spinel MnYb2S4, Yb_{Mn}^{×} center, 28-atom host supercell, chemical potentials taken from the elemental phases
functional: DFT (PBEsol)
remark: doubtful
defect formation energy: -2.9 eV